First-principles data

Crystal; Symmetry; Case; Method; Highest single-atom vibrational wavenumber with all other atoms frozen [cm-1]; ν̃_E (intermediate-stiffness axis, all other atoms fixed) [cm-1]; Einstein wavenumber along the softest principal axis (all other atoms fixed) [cm-1]
diamond cubic elemental silicon; Fd-3m; C interstitial paired with a Sn substitutional (C_i–Sn_Si), charge 0, Cs symmetry, atom: the defect's C, with 3 Si as neighbours; r2SCAN meta-GGA; 961; 768; 188
α-quartz SiO2; P3221; Ge on Si's site next to interstitial H, charge +1, C1 symmetry, atom: the defect's H, with 1 O as neighbours; r2SCAN meta-GGA; 3133; 1225; 655